Calculated properties

Na₃TeF in Pm3̄m, no. 221 | r2SCAN shifted to the HSE06 gap | RI (long-wavelength limit): 1.98 | optical dielectric constant: 3.93 | 589 nm refractive index: 2.08 | Abbe value: 14 | direct absorption edge (α = 1 μm⁻¹): 3.51 eV | calculated E_onset − Eg: 0.31 eV
Zn₂PCl in I4̄2d, no. 122 | r2SCAN shifted to the HSE06 gap | RI (long-wavelength limit): 2.32 | optical dielectric constant: 5.39 | 589 nm refractive index: 2.45 | birefringence Δn at long wavelengths: 0.076 | double refraction for 589 nm light: 0.096 | Abbe value: 13
KLi2AcAs2 in P-3m1 | r2SCAN+rVV10 shifted to the HSE06 gap | RI (long-wavelength limit): 2.81 | optical dielectric constant: 7.91 | 589 nm refractive index: 3.96 | birefringence Δn at long wavelengths: 0.028 | double refraction for 589 nm light: 0.275 | direct absorption edge (α = 1 μm⁻¹): 1.96 eV
natisite-type lithium titanium silicate | r2SCAN shifted to the HSE06 gap | RI (long-wavelength limit): 1.80 | optical dielectric constant: 3.24 | 589 nm refractive index: 1.83 | birefringence Δn at long wavelengths: 0.086 | double refraction for 589 nm light: 0.090 | Abbe value: 44
Sc2SnSe4 in Fd-3m | r2SCAN+rVV10 shifted to the HSE06 gap | RI (long-wavelength limit): 3.38 | optical dielectric constant: 11.4 | 589 nm refractive index: 2.79 | direct absorption edge (α = 1 μm⁻¹): 1.33 eV | calculated E_onset − Eg: 0.19 eV | direct absorption edge (α = 10 μm⁻¹): 1.33 eV
Cs₂ThSe₃ in C2/m, no. 12 | r2SCAN+rVV10 shifted to the HSE06 gap | RI (long-wavelength limit): 2.18 | optical dielectric constant: 4.76 | 589 nm refractive index: 2.30 | birefringence Δn at long wavelengths: 0.048 | double refraction for 589 nm light: 0.067 | Abbe value: 12
Li₂Ag₄P₆O₁₈·2H₂O in P1̄, no. 2 | r2SCAN shifted to the HSE06 gap | RI (long-wavelength limit): 1.63 | optical dielectric constant: 2.67 | 589 nm refractive index: 1.65 | birefringence Δn at long wavelengths: 0.036 | double refraction for 589 nm light: 0.037 | Abbe value: 63
Na₂SeI₆ in R3̄, no. 148 | r2SCAN+rVV10 shifted to the HSE06 gap | RI (long-wavelength limit): 2.77 | optical dielectric constant: 7.66 | 589 nm refractive index: 3.59 | birefringence Δn at long wavelengths: 0.122 | double refraction for 589 nm light: 0.294 | direct absorption edge (α = 1 μm⁻¹): 2.40 eV